Calculated properties

According to RPBE-D3(0) on r2SCAN+rVV10 geometries, single HF molecule + free-standing graphene with a 6-atom, single-hexagon pore (chemisorbed in dissociated form) (remark: one such state, which may not be the lowest) has a largest antiparallel atomic moment, magnitude in the PAW sphere of 0.52 Bohr magnetons and a magnitude of the largest atomic moment in its PAW sphere of 0.54 Bohr magnetons.